{"formula": "Zr3Co2Ge3", "sg": "Cmcm, No. 63", "xc": "DFT (r2SCAN)", "volume [Å³/atom]": 16.4}
{"formula": "C11H12N4O3S", "sg": "P-1, No. 2", "xc": "r2SCAN+rVV10", "volume [Å³/atom]": 9.4}
{"formula": "U2RhSi3", "sg": "P6/mmm, No. 191", "xc": "DFT (r2SCAN)", "volume [Å³/atom]": 19.4}
{"formula": "Rb2MnS3", "sg": "Cmce", "xc": "r2SCAN+rVV10", "volume [Å³/atom]": 29.3}
{"formula": "K3Ag3Bi2", "sg": "R-3m", "xc": "r2SCAN+rVV10", "volume [Å³/atom]": 31.0}
{"formula": "K3MoO4F", "sg": "Pnma, No. 62", "xc": "DFT (r2SCAN)", "volume [Å³/atom]": 19.7}
{"formula": "Na5FeF8", "sg": "Cmmm, No. 65", "xc": "r2SCAN+U", "volume [Å³/atom]": 14.0}
{"formula": "V2CrAs4", "sg": "C2/m, No. 12", "xc": "DFT (r2SCAN)", "volume [Å³/atom]": 17.4}